With Stillinger-Weber (force field), we obtain for Zn3S2Se (No. 44) a cell volume per atom of 21.0 Å^3/atom. With vdW-DF-C09, we obtain for Ag at the Cu position (Ag_Cu) in CoCuSi4 (No. 166) (sublattice concentration 1/4) (remark: doubtful: it includes the strain energy of another functional's geometry) an energy of substitution of 1.40 eV. With DFT (PBE), we obtain for NbSb2O3 (No. 123) a density of states N(E) averaged over approximately EF ± 0.4 eV of 0.394 states/eV per atom. With DFT (PBEsol), we obtain for Se at the Te position (Se_Te) in NiAs-type MgTe (sublattice concentration 1/24) an energy of substitution of -0.62 eV.